Simulation summary

| formula | case | functional | remark | net number of Ru atoms deposited per unit area per cycle at 200 °C [atoms/nm²] | net number of Ru atoms deposited per unit area per cycle at 300 °C [atoms/nm²] |
|---|---|---|---|---|---|
| thermal ALD of Ru on Ru(0001) from Ru(CO)5, then H2 | doses: 10 Pa for 2 s then 100 Pa for 10 s, with 5 s purges | a mean-field microkinetic model on r²SCAN+rVV10//rev-vdW-DF2 (worse than guessing on published processes) | this model missed its lab check; the model has no sink for the precursor's carbon, so any that stays limits growth; unlimited, CVD-like growth from an endless supply of gas, with solid C favoured | 100 | 22000 |